compound	space group	theory	E_mix (ref. MgAl2O4 and MgSc2O4, both Fd-3m) [meV/atom]
MgScAlO4	Imma	OFR2	49.83